Q: What does r²SCAN give for MgMnPd2 (P4/mmm, no. 123)?
A: The distance between the nearest magnesium and palladium atoms is 2.72 Å and the distance between the nearest manganese and palladium atoms is 2.72 Å.

Task: estimate the r²SCAN+rVV10 result for RbPuSiS4 (P-1, no. 2).
Answer: distance between the nearest silicon and sulfur atoms 2.10 Å, distance between the nearest plutonium and sulfur atoms 2.82 Å and distance between the nearest rubidium and sulfur atoms 3.30 Å